First-principles data

tetragonal CaFe2Si2 [I4/mmm] by HSE => density of states within about 0.2 eV of the Fermi level 0.431 states/eV per atom, spin polarisation near the Fermi level -9.55 %, largest spin moment on one atom 2.787 μB
ZrPo [P63/mmc], (10-10) surface, 16.3 Å film by r²SCAN => density of states within about 0.2 eV of the Fermi level 0.601 states/eV per atom
orthorhombic Zr2TaGe6(001) surface [C222], 13.9 Å thick film by r2SCAN+rVV10 => density of states within about 0.2 eV of the Fermi level 0.444 states/eV per atom
orthorhombic Sr2AgZn [Amm2] by MS0 => density of states within about 0.2 eV of the Fermi level 0.670 states/eV per atom, mean Fermi velocity 4.473 10⁵ m/s
Ti3C [Immm], (100) surface, 9.1 Å film by BLYP => density of states within about 0.2 eV of the Fermi level 0.941 states/eV per atom
tetragonal ZrAg2(100) surface [I4/mmm], 8.8 Å thick film by r2SCAN+SOC => density of states within about 0.2 eV of the Fermi level 0.631 states/eV per atom
tetragonal CoNi4 [I4/m] by TM => density of states within about 0.2 eV of the Fermi level 1.269 states/eV per atom, spin polarisation near the Fermi level -74.18 %, largest spin moment on one atom 1.766 μB
Ca4RhAg3 [R-3m], (10-10) surface, 4.4 Å film by HSEsol (remark: doubtful) => density of states within about 0.2 eV of the Fermi level 0.473 states/eV per atom
trigonal RhPd(0001) surface [P-3m1], 8.9 Å thick film by DFT-LDA => density of states within about 0.2 eV of the Fermi level 1.757 states/eV per atom
orthorhombic CoPt3Cu2(110) surface [Pmm2], 4.3 Å thick film by r²SCAN => density of states within about 0.2 eV of the Fermi level 0.807 states/eV per atom, largest spin moment on one atom 2.262 μB
Ag7Cu3 [Amm2], (010) surface, 7.9 Å film by HSE => density of states within about 0.2 eV of the Fermi level 0.223 states/eV per atom
FePt2 [I4/mmm], (001) surface, 5.7 Å film by GGA-PBEsol => density of states within about 0.2 eV of the Fermi level 0.827 states/eV per atom, spin polarisation near the Fermi level -23.55 %, largest spin moment on one atom 3.042 μB, magnetocrystalline anisotropy (positive for an easy axis) 3.296 meV/atom, magnetocrystalline anisotropy per area of the film (positive for an easy axis) 21.40 mJ/m², orbital moment of the most magnetic element 0.020 μB
RhPd2In6 [P-3m1] by MS1 => density of states within about 0.2 eV of the Fermi level 0.421 states/eV per atom
tetragonal Nb2IrSi2(100) surface [P4/mbm], 12.2 Å thick film by rMGGAC => density of states within about 0.2 eV of the Fermi level 0.512 states/eV per atom
VPt7 [I4/mmm] by HSE => density of states within about 0.2 eV of the Fermi level 0.487 states/eV per atom, spin polarisation near the Fermi level 13.00 %, largest spin moment on one atom 1.711 μB
orthorhombic Mg8Pd2Sn3(100) surface [Cmmm], 4.3 Å thick film by optB86b-vdW => density of states within about 0.2 eV of the Fermi level 0.337 states/eV per atom
tetragonal scandium monotelluride(110) surface [P4/nmm], 8.4 Å thick film by r2SCAN+SOC => density of states within about 0.2 eV of the Fermi level 0.491 states/eV per atom
orthorhombic Mg2LaPt(010) surface [Cmcm], 10.3 Å thick film by GGA-PBEsol => density of states within about 0.2 eV of the Fermi level 0.677 states/eV per atom
BaAl2Ge2 [I4/mmm] by vdW-DF2 => density of states within about 0.2 eV of the Fermi level 0.203 states/eV per atom
Ti3Ni5 [P4/mmm], (110) surface, 4.3 Å film by r²SCAN => density of states within about 0.2 eV of the Fermi level 0.916 states/eV per atom
Y2Pt4InAl [P-3m1], (10-10) surface, 11.5 Å film by GGA-PBEsol => density of states within about 0.2 eV of the Fermi level 0.502 states/eV per atom
TiNiSi [P-62m], (10-10) surface, 20.9 Å film by BEEF-vdW => density of states within about 0.2 eV of the Fermi level 0.731 states/eV per atom
rhombohedral ScMoO2(11-20) surface [R-3m], 4.5 Å thick film by GGA-PBEsol (remark: doubtful: a missing or small moment may come from starting with too little spin, or none) => density of states within about 0.2 eV of the Fermi level 0.595 states/eV per atom
monoclinic MgPd3P(010) surface [P2_1/m], 5.9 Å thick film by vdW-DF-C09 => density of states within about 0.2 eV of the Fermi level 0.429 states/eV per atom